[r²SCAN] amorphous InGaZnO4, O atom (bonded to 2 In and 1 Ga; 3.85 Å from the defect) at interstitial H (charge -1; as a hydroxyl; nearest metals Ga at 2.5 Å, Ga at 2.7 Å, In at 2.8 Å, Ga at 3.2 Å and Zn at 3.2 Å) (remark: not checked against measurements; a learned potential made the glass; it may ionize in a larger cell; metals trap two of the electrons, and in HSE06 such forms are almost never as stable as charge +1; includes a lasting rearrangement of the glass; without the cell's charged background, about 0.2 eV higher per unit of positive charge; with the core hole its sign may differ): initial-state contribution to the O 1s binding energy shift from the average over O atoms in the defect-free film = -0.62 eV, initial-state O 1s core-level binding energy shift relative to the same atom in the defect-free structure = 0.17 eV